Calculated properties

Formula; Symmetry; Case; observed; Method; Remark; γ_surf [J/m²]
rock-salt SrS(001) slab; -; film thickness 14.8 Å; -; PET-OMAD-S (machine-learned potential); -; 0.42
trigonal SrGeTeS₆(112̄0) slab; P312; film thickness 9.5 Å; -; DFT (PBE); doubtful: the cells may differ in a second way, such as a distortion that only some of them made, so their differences needn't come from the stated change; -0.19
hcp Pt; P63/mmc; (11-20) surface, 8.3 Å film; Pt (Fm-3m): mean surface energy 2.28 J/m² (at the melting point); PET-OMat-S (machine-learned potential); -; 1.74
MgAg2Al; Fm-3m; (110) surface, 9.2 Å film; -; EAM (force field); -; 0.74
B1 InN(001) slab; -; film thickness 4.6 Å; -; CHGNet 0.3.0 (machine-learned potential); -; 0.30
chalcopyrite AlCuS₂(110) slab; I4̄2d; film thickness 3.7 Å; -; DFT (r2SCAN); -; 0.51
MgZn2-type Au₂K(101̄0) slab; -; film thickness 5.0 Å; -; CHGNet 0.3.0 (machine-learned potential); -; 0.14
TiIrSi2; Pmn21; (100) surface, 5.9 Å film; -; PET-OMat-S (machine-learned potential); -; 1.33
zinc-blende ZnS; F-43m; (110) surface, 7.6 Å film; -; PBE+D3(BJ); -; 0.67
orthorhombic Ir₂MoZrSi₂(100) slab; Pmn2₁; film thickness 7.6 Å; -; DFT (PBEsol); -; 2.89
cubic AgAl₃(111) slab; Pm3̄m; film thickness 14.1 Å; -; PET-MAD-S 1.6 (machine-learned potential); -; 0.85
Ir3Rh; C2/m; (010) surface, 4.1 Å film; -; PET-OMat-S (machine-learned potential); -; 2.70